DFT results

According to DFT (r2SCAN), CaLaY2Te4 (space group Cmmm) has a ρ of 5.796 g/cm3 and a mean nearest-neighbour (NN) spacing of 3.113 angstrom.